[r²SCAN+SOC] caesium in Fm-3m, r2SCAN structure: product of bulk resistivity and electron mean free path, ρ₀λ, for constant mean free path = 31.6 ×10⁻¹⁶ Ω m²
[LAK] B20 CoSi in P213 (remark: not checked against measurements): product of bulk resistivity and electron mean free path, ρ₀λ, for constant mean free path = 130 ×10⁻¹⁶ Ω m²
[DFT (PBEsol)] Cr2B in I4/mcm, r2SCAN structure (remark: the lattice has imaginary phonons at 295 K in one or more functionals): product of bulk resistivity and electron mean free path for current along a, with constant mean free path = 10.7 ×10⁻¹⁶ Ω m², (ρ₀λ)_c, constant mean free path = 5.27 ×10⁻¹⁶ Ω m², ρ·λ (constant-MFP model, with ρ taken as 3/Tr σ) = 7.98 ×10⁻¹⁶ Ω m²
[LAK] YCu2Ge2 in I4/mmm, r2SCAN structure: product of bulk resistivity and electron mean free path for current along a, with constant mean free path = 18.7 ×10⁻¹⁶ Ω m², (ρ₀λ)_c, constant mean free path = 17.9 ×10⁻¹⁶ Ω m², ρ·λ (constant-MFP model, with ρ taken as 3/Tr σ) = 18.4 ×10⁻¹⁶ Ω m²
[DFT (r2SCAN)] La3Tl5 in Cmcm, r2SCAN structure, axes b < a < c: product of bulk resistivity and electron mean free path for current along a, with constant mean free path = 30.7 ×10⁻¹⁶ Ω m², ρ₀λ product along b (constant mean free path approximation) = 35.7 ×10⁻¹⁶ Ω m², (ρ₀λ)_c, constant mean free path = 30.7 ×10⁻¹⁶ Ω m², ρ·λ (constant-MFP model, with ρ taken as 3/Tr σ) = 32.2 ×10⁻¹⁶ Ω m²
[LAK] Sr2Cu6P5 in I4/mmm, r2SCAN structure: product of bulk resistivity and electron mean free path for current along a, with constant mean free path = 30.5 ×10⁻¹⁶ Ω m², (ρ₀λ)_c, constant mean free path = 42.9 ×10⁻¹⁶ Ω m², ρ·λ (constant-MFP model, with ρ taken as 3/Tr σ) = 33.7 ×10⁻¹⁶ Ω m²
[hybrid DFT (HSE06)] dirhodium phosphide in Fm-3m, r2SCAN structure: product of bulk resistivity and electron mean free path, ρ₀λ, for constant mean free path = 9.66 ×10⁻¹⁶ Ω m²
[DFT (PBEsol)] HfPtSi in Pnma, r2SCAN structure, axes b < a < c: product of bulk resistivity and electron mean free path for current along a, with constant mean free path = 168 ×10⁻¹⁶ Ω m², ρ₀λ product along b (constant mean free path approximation) = 106 ×10⁻¹⁶ Ω m², (ρ₀λ)_c, constant mean free path = 170 ×10⁻¹⁶ Ω m², ρ·λ (constant-MFP model, with ρ taken as 3/Tr σ) = 141 ×10⁻¹⁶ Ω m²